Task: estimate the HISS result for Cl_O in amorphous In-Ga oxide (In:Ga = 1:1) (at an O site originally bonded to Ga at 1.83 Å, In at 2.11 Å, In at 2.16 Å, Fermi level at the conduction band minimum, against ½Cl2 and ½O2) (remark: a learned potential made the glass; not checked against measurements; one site in one model).
Answer: formation energy at charge +1 2.47 eV and formation energy at charge -1 3.63 eV